Simulation summary

Al1 B2 N3 [R32], at 2 GPa by r²SCAN+rVV10 => hole effective mass (harmonic mean over directions) 0.855 m_e